{"formula": "atomic Ru adsorbed on Ru(0001) precovered with 5.9 I per nm²", "case": "1.02 nm² cell", "xc": "rev-vdW-DF2", "shortest adsorbate-surface Ru-Ru bond length [angstrom]": 2.33}
{"formula": "(2,4-dimethylpentadienyl)(ethylcyclopentadienyl)ruthenium adsorbed on bare RuAl(110)", "case": "molecularly adsorbed at 1.00 per nm²", "xc": "vdW-DF2", "remark": "partly dissociated, with a bond stretched by over 18%", "shortest Ru(ads)–Ru(surf) bond [angstrom]": 2.85}
{"formula": "Ru(CO)5 adsorbed on Ru/Si-terminated CsCl-type RuSi(110)", "xc": "rev-vdW-DF2", "shortest adsorbate-surface Ru-Ru bond length [angstrom]": 2.94, "shortest C–Ru bond length between adsorbate and surface [angstrom]": 2.04, "longest ruthenium-carbon bond length in the adsorbate [angstrom]": 2.16, "longest carbon-oxygen bond length in the adsorbate [angstrom]": 1.18}